Calculated properties

We ran DFT (r2SCAN) on PbPa₂O₆ [P3̄m1] (at 300 K) and found that its frequency ω at which the normalized cumulative κ_L reaches 50% is 70 cm-1 and its frequency ω at which the normalized cumulative κ_L reaches 90% is 383 cm-1.

We ran DFT (r2SCAN) on Be₄Te₃Se [P4̄m2] (at 600 K) and found that its frequency ω at which the normalized cumulative κ_L reaches 50% is 79 cm-1 and its frequency ω at which the normalized cumulative κ_L reaches 90% is 130 cm-1.

When Ba₃LaInS₆ [R3̄c] (at 300 K) is calculated with r²SCAN+rVV10, the frequency ω at which the normalized cumulative κ_L reaches 50% is 35 cm-1 and the frequency ω at which the normalized cumulative κ_L reaches 90% is 122 cm-1.

When Sr₄BiNTe [I4mm] (at 600 K) is calculated with r²SCAN+rVV10, the frequency ω at which the normalized cumulative κ_L reaches 50% is 39 cm-1 and the frequency ω at which the normalized cumulative κ_L reaches 90% is 304 cm-1.

We ran DFT (r2SCAN) on AuGeP [C2] (at 600 K) and found that its frequency ω at which the normalized cumulative κ_L reaches 50% is 48 cm-1 and its frequency ω at which the normalized cumulative κ_L reaches 90% is 82 cm-1.

When SrCrF₄ [I4/mcm] (at 300 K) is calculated with r²SCAN+U, the frequency ω at which the normalized cumulative κ_L reaches 50% is 51 cm-1 and the frequency ω at which the normalized cumulative κ_L reaches 90% is 153 cm-1.

When InTeBr [P2₁/c] (at 300 K) is calculated with r²SCAN+rVV10, the frequency ω at which the normalized cumulative κ_L reaches 50% is 22 cm-1 and the frequency ω at which the normalized cumulative κ_L reaches 90% is 62 cm-1.

When AlP [P42/mnm] (at 600 K) is calculated with DFT (r2SCAN), the frequency ω at which the normalized cumulative κ_L reaches 50% is 99 cm-1 and the frequency ω at which the normalized cumulative κ_L reaches 90% is 209 cm-1.

When CaCrB₃O₇ [Cmme] (at 300 K) is calculated with r²SCAN+U, the frequency ω at which the normalized cumulative κ_L reaches 50% is 118 cm-1 and the frequency ω at which the normalized cumulative κ_L reaches 90% is 468 cm-1.

We ran DFT (r2SCAN) on ThAgPO [P4/nmm] (at 600 K) (remark: These force constants put the top of the spectrum at 499 cm⁻¹, where frozen waves give 563, so the fit is doubtful) and found that its frequency ω at which the normalized cumulative κ_L reaches 50% is 79 cm-1 and its frequency ω at which the normalized cumulative κ_L reaches 90% is 345 cm-1.

We ran DFT (r2SCAN) on BaTi2O5 [C2] (at 300 K) and found that its frequency ω at which the normalized cumulative κ_L reaches 50% is 54 cm-1 and its frequency ω at which the normalized cumulative κ_L reaches 90% is 307 cm-1.

We ran DFT (r2SCAN) on La₂Hf₂O₅S₂ [I4/mmm] (at 300 K) and found that its frequency ω at which the normalized cumulative κ_L reaches 50% is 61 cm-1 and its frequency ω at which the normalized cumulative κ_L reaches 90% is 197 cm-1.